Computed values

We ran r2SCAN on TiTaAu in P4/nmm and found that its EFG asymmetry parameter η at the Au site is 0.00, its magnitude of the Au quadrupole coupling constant is 240 MHz and its highest zero-field quadrupole resonance frequency of the Au nuclei is 120 MHz.
When Ni2Pt9Au in P4/mmm is calculated with r2SCAN, the electric field gradient Vzz at Au is 2.31 ×10²¹ V/m² and the EFG asymmetry parameter η at the Au site is 0.00.
When V4IrGaC2 in P-6m2 is calculated with r2SCAN, the electric field gradient Vzz at Ir is -17.9 ×10²¹ V/m², the EFG asymmetry parameter η at the Ir site is 0.00, the magnitude of the Ir quadrupole coupling constant is 353 MHz and the highest zero-field quadrupole resonance frequency of the Ir nuclei is 176 MHz.
We ran r2SCAN on Co2Ni6Ir in C2/m and found that its electric field gradient Vzz at Ir is 4.31 ×10²¹ V/m² and its EFG asymmetry parameter η at the Ir site is 0.69.
When Ti2VIr2CuAl2 in P-4m2 is calculated with r2SCAN, the ħω of the lowest plasmon is 17.95 eV and the spectral extent of optical hyperbolicity is 0.00 eV.
We ran r2SCAN on Au-197 Moessbauer spectrometry of RaAuF6 in P-1 and found that its ΔEQ(Au) is -2.71 mm/s, its electric field gradient Vzz at Au is -25.5 ×10²¹ V/m² and its EFG asymmetry parameter η at the Au site is 0.09.
When Gd3Sb5O12 in I-43m (at 300 K) is calculated with r2SCAN, the 50% thermal conductivity accumulation frequency at 100 nm grain size is 36 cm^-1 and the 90% thermal conductivity accumulation frequency at 100 nm grain size is 198 cm^-1.
When TlCuCr4Se8 in F-43m is calculated with r2SCAN, the spin polarization of the density of states at the Fermi level is 73 %.